Simulation summary

## ZnIn2TiO6 [R3]
r2SCAN results
computed electronic band gap E_g in the nonpolar reference state: 2.83 eV

## Pd2GeO6 [C2/m]
r2SCAN+rVV10 results
average second-order on-site IFC of Pd atoms: 647 N/m
average second-order on-site IFC of Ge atoms: 364 N/m
average second-order on-site IFC of O atoms: 258 N/m

## YNb3(PO4)6 [R3, rhombohedral]
r2SCAN results
single-crystal elastic constant C11: 123 GPa
single-crystal elastic constant C12: 29.6 GPa
single-crystal elastic constant C13: 39.8 GPa
single-crystal elastic constant C33: 61.9 GPa
single-crystal elastic constant C44: 48.0 GPa
single-crystal elastic constant C14: -13.7 GPa

## BaGa2SiS6 [P1, triclinic]
r2SCAN results
remark: signs depend on the cell's orientation
optical-phonon contribution to the Pockels tensor element r33: -1.63 pm/V
optical-phonon contribution to the Pockels tensor element r11: -0.83 pm/V
optical-phonon contribution to the Pockels tensor element r43: 0.68 pm/V
optical-phonon contribution to the Pockels tensor element r21: 1.00 pm/V
optical-phonon contribution to the Pockels tensor element r32: 0.56 pm/V
optical-phonon contribution to the Pockels tensor element r62: 0.86 pm/V